Calculated properties

Compound  Theory  Remark  Specific Sharvin conductance, (0001) plane [×10¹⁵ S/m²]  Specific Sharvin conductance, (101̄0) plane [×10¹⁵ S/m²]  Specific Sharvin conductance, (112̄0) plane [×10¹⁵ S/m²]  Specific Sharvin conductance, (101̄1) plane [×10¹⁵ S/m²]  Ballistic conductance per area, mean over all planes [×10¹⁵ S/m²]
C14 Os₂Y  TASK  not checked against measurements; the lattice has imaginary phonons at 295 K in one or more functionals  0.801  0.588  0.598  0.688  0.703